Calculated properties

| Formula | Symmetry | Case | Method | Result |
|---|---|---|---|---|
| trigonal TaSn3Nd3PbO14 | P3121 | temperature: 300 | r2SCAN | share of the heat-carrying phonons' scattering that is by four-phonon collisions at 300 K by the Boltzmann equation in r2SCAN 12.0 %; free path beyond which half of the heat is carried at 300 K by the Boltzmann equation in r2SCAN 46.3 nm |
| Ag3Sn2Si3P6 | I-43m | temperature: 300 | r2SCAN+rVV10 | share of the heat-carrying phonons' scattering that is by four-phonon collisions at 300 K by the Boltzmann equation in r2SCAN 15.6 %; free path beyond which half of the heat is carried at 300 K by the Boltzmann equation in r2SCAN 15.4 nm |
| cubic Ga12ZnBa4Ge4P6 | I-43m | temperature: 300 | r2SCAN | share of the heat-carrying phonons' scattering that is by four-phonon collisions at 300 K by the Boltzmann equation in r2SCAN 6.2 % |
| CoF2 | Pa-3 | temperature: 300 | r2SCAN | share of the heat-carrying phonons' scattering that is by four-phonon collisions at 300 K by the Boltzmann equation in r2SCAN 6.8 %; free path beyond which half of the heat is carried at 300 K by the Boltzmann equation in r2SCAN 11.7 nm |